MgYCa<sub>2</sub>Se<sub>4</sub> in #10 / r²SCAN / reflectance (450 nm) 14 % / reflectance (550 nm) 11 % / reflectance (633 nm) 8 % / reflectance (650 nm) 7 %